Calculated properties

Sb1 Se2 Ta2 (P21/m, no. 11), (10-1) surface by r²SCAN (remark: on (10−1), next to Ta) -> energy of H2's fragments side by side in r2SCAN 0.20 eV
Rh4Pd2Pt (R3m), (0001) surface by r²SCAN (remark: on the Pt side of (0001), next to Pt) -> energy of H2's fragments side by side in r2SCAN -0.51 eV, transition-state energy for splitting H2 in r2SCAN -0.01 eV